intermetallic Mo2FeCoIr4 (Pmmm), 1:1 superlattice | optPBE-vdW | density of states within about 0.4 eV of the Fermi level: 0.951 states/eV per atom
PbSnSe2, sheet, two layers, parallel, Pb over Sn | HSE06 | density of states within about 0.2 eV of the Fermi level: 0.248 states/eV per atom
SnPbSb2O4ICl (Amm2), 1 + 1 superlattice | PBEsol (remark: doubtful: it relaxed to a cell whose proportions differ from the given one's by over 8%) | mean electron mass: 0.41 m_e
intermetallic YZn2AlGa (Pma2), 2:2 superlattice | PBEsol | density of states within about 0.4 eV of the Fermi level: 0.249 states/eV per atom